Simulation summary

We ran r²SCAN on an As dangling bond (backed by one Al, one Ga and one In) with O in place of the As near the interface of Al2O3 on As-terminated In0.5Ga0.5As(001) (depth 0.8 Å in In0.5Ga0.5As from interface 2, between its lower As-terminated (001) face and Al2O3) (remark: one site in one model; shallow levels aren't counted) and found that its stable charge with the Fermi level at the VBM of In0.5Ga0.5As is 0.00 e and its stable charge with the Fermi level at the CBM of In0.5Ga0.5As is -2 e.